formula, symmetry, theory, result
barium magnesium rhenium oxide (Ba₃MgRe₂O₉), "P-3m1, No. 164", r2SCAN, crystal density 8.00 g/cm³; energy relative to competing phases 5 meV per atom; cohesive energy of the solid 5.81 eV per atom
cobalt zinc germanide (Co₃ZnGe₂), "P6/mmm, No. 191", r2SCAN, crystal density 7.84 g/cm³; cohesive energy of the solid 3.93 eV per atom; density of states at the Fermi level 0.477 per eV per atom
RbCuSc2Te4, Cmcm, PBE, crystal density 5.19 g/cm³; energy relative to competing phases 45 meV per atom; cohesive energy of the solid 3.76 eV per atom
CrAsS, P213, r2SCAN, crystal density 5.01 g/cm³; energy relative to competing phases 70 meV per atom; cohesive energy of the solid 3.71 eV per atom